r²SCAN gives Ni₄RhCu₄ (I4/mmm, tetragonal) an ε_2 at 0.5 eV excluding the intraband (Drude) term of 96, an ε_2 at 0.75 eV excluding the intraband (Drude) term of 61, an ε_2 at 1 eV excluding the intraband (Drude) term of 43, an ε_2 at 1.25 eV excluding the intraband (Drude) term of 33, an ε_2 at 1.5 eV excluding the intraband (Drude) term of 26 and an ε_2 at 2 eV excluding the intraband (Drude) term of 16.